DFT results

- natroxalate (sodium oxalate): r2SCAN+rVV10 ρ 2.45 g/cm^3, energy relative to the most stable decomposition products 23 meV/atom, crystal binding energy relative to isolated atoms 5.31 eV per atom
- trigonal MgCdSeS (space group P3m1, trigonal): perturbation theory (r2SCAN) high-frequency dielectric constant used as input to AMSET 4.9
- monoclinic Y<sub>2</sub>Pd<sub>2</sub>Al (space group C2/c, monoclinic): DFT (r2SCAN) formation energy per atom -0.89 eV per atom
- NaNb2O4 (space group Pbcm): DFT (r2SCAN) ρ 5.02 g/cm^3, energy relative to the most stable decomposition products 74 meV/atom, crystal binding energy relative to isolated atoms 6.18 eV per atom, DOS at the Fermi level 0.11 per eV per atom
- monoclinic rubidium hydrosulfide (RbSH) (space group P2<sub>1</sub>/m, monoclinic), (100) surface plane: DFT (r2SCAN) surface energy 0.18 J m-2
- triclinic Fe<sub>3</sub>Al<sub>2</sub>Si<sub>3</sub> (space group P-1, triclinic): perturbation theory (r2SCAN) high-frequency dielectric constant used as input to AMSET 23.8
- monoclinic Ag<sub>2</sub>Zn<sub>3</sub> (space group C2/m, monoclinic): r2SCAN+rVV10 transport spin polarisation P<sub>t</sub> (negative for minority spin) 0.00 %, square root of the Fermi-surface average of v_F² 13.21 10⁵ m/s, minimum directional plasma frequency 7.65 eV, bulk resistivity times mean free path, ρ<sub>0λ</sub> 10.4 10⁻¹⁶ Ω m², ρλ figure of merit along the optimum axis 9.7 10⁻¹⁶ Ω m², (ρλ)_max (worst axis) 11.3 10⁻¹⁶ Ω m²
- Ba5Sb2O2 (space group P4/mmm): DFT (r2SCAN) formation energy per atom -1.97 eV per atom
- orthorhombic titanium monoboride (TiB) (space group Pnma, orthorhombic): phonons alone in r2SCAN, at 300 K electron MFP at room temperature (r²SCAN, incl. SOC correction if any) 7.3 nm, phonon contribution to the electrical resistivity at room temperature at the r2SCAN level, with any spin-orbit coupling (SOC) correction included 15.77 μΩ·cm
- orthorhombic zinc silicon nitride: Meep, on r2SCAN with the gap of HSE06 flat-lens zone efficiency at λ = 532 nm 34.4 %
- low-pressure magnesium boron nitride: r2SCAN, harmonic softest optical mode frequency at the Γ point (r2SCAN, negative for an unstable mode) 52 cm^-1, highest zone-centre mode frequency from r²SCAN, neglecting LO–TO splitting 1848 cm^-1, r2SCAN minimum phonon frequency ω<sub>min</sub> over cell-doubling modes (< 0 if imaginary) 28 cm^-1, frequency of the most unstable phonon mode from r2SCAN (negative, or 0 if all modes are stable) -67 cm^-1, maximum phonon frequency (r2SCAN) 1848 cm^-1
- orthorhombic CeBN (space group Cmcm, orthorhombic): DFT (r2SCAN) mean atomic volume 12.7 Å3/atom
- cubic MgZn<sub>3</sub>S<sub>4</sub> (space group P-43m, cubic): DFT (r2SCAN) shear modulus 30 GPa, Young's modulus 80 GPa
- triclinic Ta<sub>2</sub>S<sub>9</sub> (space group P-1, triclinic): AMSET without the carriers' screening of phonons (r2SCAN's bands fitted to HSE06's, with spin-orbit coupling) Fröhlich scattering fraction for electrons in the impurity-free crystal at room temperature 80 %, thermoelectric power factor (PF) anisotropy ratio, best/worst axis, with electron doping optimised for the best axis (AMSET, T = 300 K) 2.5, n-type PF_max at room temperature (AMSET, best axis) 9.3 μW/(cm K²), electron conductivity σ<sub>n</sub> at room temperature (10¹⁹ electrons/cm³, AMSET) 11 S/cm, μ<sub>n</sub> from AMSET at room temperature and 10¹⁹ electrons/cm³ 7 cm²/(V s)
- HfNi12Zn3 (space group P4/mmm): DFT (r2SCAN) (remark: the magnetic order is undecided) net magnetization 0.28 μB per atom
- orthorhombic Sc<sub>12</sub>Ni<sub>5</sub>Al (space group Immm, orthorhombic): DFT (r2SCAN) ħω_p (r²SCAN) 1.90 eV, r2SCAN resistivity of a square wire of width 8 nm at room temperature 143.3 μΩ·cm, phonon contribution to the electrical resistivity at 77 K (Ziman formula) 33.87 μΩ·cm, r2SCAN Drude scattering time τ at room temperature 7.0 fs, r2SCAN relative temperature coefficient of the electron-phonon resistivity, d(ln ρ)/dT, at room temperature 0.356 % per K, resistivity anisotropy ρ<sub>max</sub>/ρ<sub>min</sub> (r2SCAN) 2.46
- triclinic nickel metavanadate(010) surface: r2SCAN+U+rVV10 surface energy 0.77 J m-2
- MgSb4Te7 (space group P-3m1): r2SCAN's bands fitted to HSE06's (with spin-orbit coupling) E<sub>g</sub> used (HSE06+SOC) 0.05 eV
- Sc3Ga4 (space group Immm): r2SCAN+rVV10, from the optical spectrum ħω_p (Drude) 3.77 eV
- rhombohedral BaBi<sub>3</sub>Fe<sub>3</sub>TiO<sub>12</sub> (space group R3, rhombohedral): r2SCAN+U shear modulus 49 GPa, Young's modulus 128 GPa
- orthorhombic YGaS<sub>3</sub> (space group Cmc2<sub>1</sub>, orthorhombic): r2SCAN+rVV10 formation energy per atom -1.58 eV per atom
- NaLiGeF6 (space group P312): r2SCAN+rVV10 mean atomic volume 11.5 Å3/atom
- monoclinic Sc<sub>3</sub>AsS<sub>2</sub> (space group C2/m, monoclinic): DFT (r2SCAN) mean atomic volume 18.7 Å3/atom
- tetragonal MnFeGa<sub>2</sub> (space group I4/mmm, tetragonal): r2SCAN+rVV10, for the best-conducting or the mean polarisation (remark: above a zero of ε1 at 0.42 eV that is too damped to count) lowest plasmon energy for the most conductive or the average polarisation 16.32 eV